DFT results

[rVV10] NbMoSe3Te in P3m1 (remark: without LO-TO splitting): maximum zone-center phonon frequency (no LO-TO splitting) = 288 cm⁻¹